compound, symmetry, system, method, result, measured
GaTi6N, R-3, -, DFT-LDA, DOS within ~0.2 eV of EF 1.011 states/eV per atom, -
RhTa2(101) surface, I4/mcm, 11.9 Å film, PET-OMAD-S (machine-learned potential), E_surf 2.46 J/m2, -
Na2LiCoH6, Fm-3m, -, DFT (PBEsol), shear modulus (VRH average) 36.55 GPa; Hill Young's modulus EH 85.82 GPa; stiffness matrix element C11 83.94 GPa; stiffness matrix element C12 23.84 GPa; stiffness matrix element C44 41.66 GPa, -
Ga3InSe3S, Pm, -, rev-vdW-DF2, directionally averaged hole effective mass (harmonic mean) 0.197 mₑ; shear modulus (VRH average) 17.10 GPa; Hill Young's modulus EH 42.84 GPa; Poisson's ratio (Voigt–Reuss–Hill average) 0.253, -
Pd4LaCa3, P4/mmm, -, HSEsol, DOS within ~0.4 eV of EF 0.299 states/eV per atom, -
Ir2Si(100) surface, Pnma, 10.5 Å film, PET-MAD-S 1.6 (machine-learned potential), E_surf 2.51 J/m2, -
Ac2La4O8IBr, I4/mmm, -, SevenNet-l3i5 (machine-learned potential), shear modulus (VRH average) 19.69 GPa; Hill Young's modulus EH 53.25 GPa; highest Γ-point phonon frequency of the simulation cell 590.9 cm⁻¹; excess enthalpy over a mechanical mixture of P4/mmm AcLa2O4I and P4/mmm AcLa2O4Br -0.043 meV per atom; Poisson's ratio (Voigt–Reuss–Hill average) 0.352, -
D03 GaFe3, -, "point defect Pt_Fe (next to 4 Fe and 4 Ga), 1 in 24", DFT (r2SCAN), a 5.816 Å; average distance from the dopant site to its 8 nearest neighbors 2.574 Å; relative change in volume per atom 1.119 %, -
ZnMoO4 (zinc molybdenum oxide), C2/c, "nanosheet, 2 layers", hybrid DFT (HSE06), calculated energy gap 4.22 eV, "bulk ZnMoO4 (wolframite, P2/c): band gap = 3.22 eV"
GaIn4P4Sb(010) surface, Imm2, 4.2 Å film, TM, valence band maximum below the vacuum level 4.61 eV, -
A15 RhNb3, -, -, BEEF-vdW, DOS within ~0.4 eV of EF 0.963 states/eV per atom, -
CuPt2SrSi2(10-10) surface, P-3m1, 14.4 Å film, DFT (r2SCAN), average nearest-neighbor distance ⟨dNN⟩ 2.533 Å; z_max − z_min of the slab's atomic positions 13.01 Å; shortest interatomic distance 2.249 Å, -